First-principles data

We ran r²SCAN on P replacing Al at the coincidence heterointerface of IrAl(110) and the Ta-terminated (0001) face of WC-prototype TaN (one impurity atom per 1.14 nm², near-coincidence match of 9:16 surface cells, in-plane rotation 5.9°, misfit accommodated by straining TaN -0.4% and -4.2%) (remark: not checked against measurements; an idealized interface, with no sites tried inside the TaN; the host has moments that may be an artifact; the conductor would break within itself first) and found that its segregation energy at the TaN fracture surface relative to substitutional solute in bulk IrAl (negative if favourable) is -2.63 eV.